PBEsol run on cubic Mg2LaAg (F-43m, no. 216), Mg_La^{0}, 64-atom supercell finished: density of states within about 0.4 eV of the Fermi energy = 0.640 states/eV per atom
vdW-DF-C09 run on MoInF6 (R-3), W substituting for Mo, 1 in 4 (remark: doubtful: it includes the strain energy of another functional's geometry) finished: energy of substitution = 1.3 eV
PBEsol run on orthorhombic MgCd2Y3PtCu2 (Amm2, no. 38) finished: reflectance R at λ = 589 nm = 58.58 %, index of refraction n for 589 nm light = 2.184, k (589 nm) = 3.310, index of refraction n for 193 nm light = 1.093, k (193 nm) = 1.743
r2SCAN run on orthorhombic GeO (Pca21, no. 29), Br_O, 1/16 substitution finished: M_tot per cell = 1 μB, maximum local spin moment = 0.246 μB
HSE06 run on Fe2CoNi3 (Cmmm), (100) surface, 3.5 Å film finished: density of states within about 0.2 eV of the Fermi energy = 0.192 states/eV per atom, spin polarization near EF = 15.12 %, maximum local spin moment = 3.343 μB
TPSSh run on monoclinic CdGa5Al5O16 (Cm, no. 8) finished: computed maximum gap around the Fermi energy = 3.682 eV, computed electronic gap between occupied and empty levels = 3.682 eV
HISS run on orthorhombic Nb3Mo2Ru (Cmmm, no. 65), (010) facet, 13.5 Å thick film (remark: doubtful) finished: density of states within about 0.2 eV of the Fermi energy = 0.467 states/eV per atom
HSEsol run on tetragonal Ba2Nb5O9 (P4/mmm, no. 123) finished: density of states within about 0.4 eV of the Fermi energy = 0.119 states/eV per atom
r2SCAN+SOC run on rhombohedral Ti6NbMoC4 (R3m, no. 160), V_Ti^{0} (site 2 of 2), 24-atom supercell finished: density of states within about 0.4 eV of the Fermi energy = 0.608 states/eV per atom
optB86b-vdW run on orthorhombic KLaYMnO5 (Imm2, no. 44) (remark: doubtful: it includes the strain energy of another functional's geometry) finished: energy relative to the composition-weighted average of KY2MnO5 and KLa2MnO5 in their Immm forms = 10.38 meV per atom
MGGAC run on SrYPt2P2 (P-3m1), neutral Pt-on-Y antisite, 24-atom cell finished: density of states within about 0.4 eV of the Fermi energy = 0.315 states/eV per atom
MACE-MPA-0 (machine-learned potential) run on monoclinic MnCo2Ni12 (C2/m, no. 12) finished: V/N = 11 A^3/atom
r2SCAN run on triclinic MgZn5Ge3O12 (P1, no. 1) finished: average high-frequency dielectric constant = 3.173, orientationally averaged refractive index in the long-wavelength limit = 1.781
r2SCAN run on orthorhombic Sr2ZnSb2 (Cmc21, no. 36), (100) facet, 9.2 Å thick film finished: surface energy per unit area = 0.7 J m-2
GAM run on tetragonal ordered CdSe0.8Te0.2 (I-4, no. 82), (100) facet, 9.7 Å thick film (remark: doubtful: it includes the strain energy of another functional's geometry) finished: surface energy per unit area = 0.5 J m-2
PBEsol run on tetragonal Cu3InSe4 (I-42m, no. 121) finished: E_form = -0.3 eV atom⁻¹
r2SCAN run on monoclinic Pd3Ag2Sn (C2/m, no. 12), Pt_Pd (next to 6 Ag, 4 Pd and 2 Sn), 1/18 substitution finished: lattice parameter along the a axis = 4.275 angstrom, length of lattice vector b = 12.46 angstrom, c-axis lattice parameter = 3.721 angstrom, average nearest-neighbor distance at the 12-coordinate dopant site = 2.872 angstrom, ΔV/V (per-atom volumes) = 0.023 %
r2SCAN run on trigonal MgZn3S2Se2 (P3m1, no. 156), V_S^{0} (site 2 of 4), relative to the pure elements, supercell of 64 atoms finished: E_form = 4.1 eV
r2SCAN+SOC run on rhombohedral Be17Hf2 (R-3m, no. 166), Zr_Hf, 1/4 substitution finished: energy of substitution = -0.1 eV
r2SCAN run on Al2Cu, (010)-oriented film, approx. thickness: 8 Å, orientation: {110} (parent cubic basis), substitution: Ru for outermost Cu (remark: doubtful) finished: density of states within about 0.2 eV of the Fermi energy = 0.347 states/eV per atom
HSE06+D3(BJ) run on tetragonal Nb3Te2 (I4/mmm, no. 139) finished: density of states within about 0.2 eV of the Fermi energy = 0.343 states/eV per atom
PET-MAD-S 1.6+D3(BJ) (machine-learned potential) run on Sr2CaI6 (C2/m) finished: bulk elastic modulus = 12 GPa
r2SCAN run on hexagonal TiNi3Ge2 (P63/mmc, no. 194), Ta_Ti, 1/6 substitution finished: density of states within about 0.4 eV of the Fermi energy = 0.660 states/eV per atom
PBEsol run on orthorhombic Ti6TaIn5 (Cmmm, no. 65), Sn_In (site 1 of 3), doped with 10% tin finished: density of states within about 0.4 eV of the Fermi energy = 0.942 states/eV per atom